- F6 Mn1 Pb2 (#12): r2SCAN+U maximum local magnetic moment 4.16 μB, magnetic polarization J 0.00 T, energy of the lowest non-ferromagnetic order relative to the ferromagnetic state -25 meV per magnetic atom